First-principles data

DFT (r2SCAN) gives tetragonal dysprosium orthoniobate [I41/a, tetragonal] (remark: 4f moments left out) a net moment of 0.00 μB/atom.